At the r²SCAN level, an O atom (bonded to 2 Ga and 1 Zn; 2.73 Å from the defect) at an O vacancy (charge +2; the missing O was bonded to 1 In, 1 Ga and 1 Zn; nearest metals Zn at 1.7 Å, In at 2.3 Å, Ga at 2.3 Å, Ga at 3.3 Å and Zn at 3.5 Å) in reduced-density amorphous InGaZnO<sub>4</sub> (ρ = 4.75 g cm⁻³) (remark: such values missed their lab check; a learned potential made the glass; the sign means little, as η is near 1) shows a NQCC C_Q for ¹⁷O of -5.12 MHz and a η (EFG) of 0.93.